* fourth intermediate in the aqueous cleavage of the Si-N bond of SiF3-NHSiH3 (a cluster model of silicon nitride) by water, 2 further explicit waters, in pure water, associative path; at this point: adduct: ωB97M-V/SMD//B3LYP-D4 WBI(Si–N_leaving) 0.43, IAO charge on the central Si atom 2.01 e, IAO atomic charge on the departing N atom -0.94 e, Wiberg bond index of the newly formed Si–O bond 0.77
* aqueous first transition state for Si-N bond cleavage of Si(NH2)(OH)2-NH2, a Si3N4 cluster, by H3PO4 plus H3O⁺, 3 further explicit waters, etchant at 1 mol/L, its parts already together, associative path; at this point: Si-O forms: ωB97M-V/SMD//B3LYP-D4 WBI(Si–N_leaving) 0.57, IAO charge on the central Si atom 1.89 e, IAO atomic charge on the departing N atom -0.80 e, WBI(Si–O, forming) 0.12
* first intermediate in the aqueous cleavage of the Si-N bond of Si(OSiH3)(NH2)2-NHSiH3 (a cluster model of silicon oxynitride) by H2PO4⁻, 3 further explicit waters, etchant at 1 mol/L, associative path; at this point: adduct: ωB97M-V/SMD//B3LYP-D4 WBI(Si–N_leaving) 0.77, IAO charge on the central Si atom 1.76 e, IAO atomic charge on the departing N atom -1.17 e
* third transition state in the aqueous cleavage of the Si-N bond of Si(NH2)(OH)2-NHSiH3 (a cluster model of silicon nitride) by OH⁻ with N(CH3)4⁺, 3 further explicit waters, etchant at 1 mol/L, its parts already together, associative path; at this point: Si-N breaks and 2 H transfers: ωB97M-V/SMD//B3LYP-D4 WBI(Si–N_leaving) 0.47, IAO charge on the central Si atom 1.78 e, IAO atomic charge on the departing N atom -1.05 e
* TS3 (aqueous Si–N cleavage by HF2⁻, SiF3-N(CH3)2 cluster model of SiCN), 3 further explicit waters, etchant at 1 mol/L, associative path; at this point: Si-F forms: ωB97M-V/SMD//B3LYP-D4 WBI(Si–N_leaving) 0.46, IAO charge on the central Si atom 2.03 e, IAO atomic charge on the departing N atom -0.49 e, WBI(Si–F, forming) 0.05
* third transition state in the aqueous cleavage of the Si-N bond of Si(NHSiH3)2(NH2)-NHSiH3 (a cluster model of silicon nitride) by HF2⁻ with NH4⁺, 3 further explicit waters, etchant at 1 mol/L, its parts already together, associative path; at this point: H transfer: ωB97M-V/SMD//B3LYP-D4 WBI(Si–N_leaving) 0.44, IAO charge on the central Si atom 1.76 e, IAO atomic charge on the departing N atom -0.95 e
* TS3 for Si–N cleavage in Si(NHSiH3)F2-NHSiH3 (Si3N4 cluster model) by HF2⁻ in water, 3 further explicit waters, etchant at 1 mol/L, associative path; at this point: Si-O forms: ωB97M-V/SMD//B3LYP-D4 WBI(Si–N_leaving) 0.50, IAO charge on the central Si atom 1.93 e, IAO atomic charge on the departing N atom -0.94 e, WBI(Si–O, forming) 0.10
* first intermediate in the aqueous cleavage of the Si-N bond of Si(NH2)F2-N(SiH3)2 (a cluster model of silicon nitride) by HF2⁻ with NH4⁺, 3 further explicit waters, etchant at 1 mol/L, its parts already together, associative path; at this point: adduct: ωB97M-V/SMD//B3LYP-D4 WBI(Si–N_leaving) 0.71, IAO charge on the central Si atom 1.91 e, IAO atomic charge on the departing N atom -1.33 e
* second transition state (TS2) for breaking the Si-N bond of the Si3N4 model cluster Si(NH2)F2-NHSiH3 with H2PO4⁻(aq), 3 further explicit waters, etchant at 1 mol/L, associative path; at this point: Si-O forms: ωB97M-V/SMD//B3LYP-D4 WBI(Si–N_leaving) 0.75, IAO charge on the central Si atom 1.89 e, IAO atomic charge on the departing N atom -1.20 e, WBI(Si–O, forming) 0.09
* third intermediate in the aqueous cleavage of the Si-N bond of Si(NH2)(OH)2-N(SiH3)2 (a cluster model of silicon nitride) by OH⁻ with N(CH3)4⁺, 3 further explicit waters, etchant at 1 mol/L, its parts already together, associative path; at this point: adduct: ωB97M-V/SMD//B3LYP-D4 WBI(Si–N_leaving) 0.57, IAO charge on the central Si atom 1.77 e, IAO atomic charge on the departing N atom -1.33 e
* second intermediate in the aqueous cleavage of the Si-N bond of Si(NHSiH3)(NH2)2-NH2 (a cluster model of silicon nitride) by HO2⁻ (keeping its O-O bond), 3 further explicit waters, etchant at 1 mol/L, associative path; at this point: adduct: ωB97M-V/SMD//B3LYP-D4 WBI(Si–N_leaving) 0.35, IAO charge on the central Si atom 1.71 e, IAO atomic charge on the departing N atom -0.77 e, Wiberg bond index of the newly formed Si–O bond 0.57
* third transition state in the aqueous cleavage of the Si-N bond of SiCl(OH)2-NHSiH3 (a cluster model of nitride with leftover Cl) by HF2⁻ with NH4⁺, 3 further explicit waters, etchant at 1 mol/L, its parts already together, associative path; at this point: Si-N breaks: ωB97M-V/SMD//B3LYP-D4 WBI(Si–N_leaving) 0.22, IAO charge on the central Si atom 1.79 e, IAO atomic charge on the departing N atom -0.97 e
* the fourth transition state in the aqueous cleavage of the Si-N bond of SiF3-N(SiH3)2 (a cluster model of silicon nitride) by HF, 4 further explicit waters, etchant at 1 mol/L, associative path; at this point: Si-N breaks: ωB97M-V/SMD//B3LYP-D4 WBI(Si–N_leaving) 0.04, IAO charge on the central Si atom 2.06 e, IAO atomic charge on the departing N atom -1.18 e
* first intermediate of Si-N bond cleavage by OH⁻ in the silicon nitride cluster model Si(OH)3-NH2 in aqueous solution, 2 further explicit waters, etchant at 1 mol/L, associative path; at this point: adduct: ωB97M-V/SMD//B3LYP-D4 WBI(Si–N_leaving) 0.69, IAO charge on the central Si atom 1.83 e, IAO atomic charge on the departing N atom -1.02 e
* the second intermediate in the aqueous cleavage of the Si-N bond of Si(NHSiH3)2(OH)-NHSiH3 (a cluster model of silicon nitride) by HF with H3PO4, 3 further explicit waters, etchant at 1 mol/L, its parts already together, associative path; at this point: adduct: ωB97M-V/SMD//B3LYP-D4 WBI(Si–N_leaving) 0.53